[PET-OMat-S (machine-learned potential)] Au5Li intermetallic (P-62m): volume per atom = 17 Å3/atom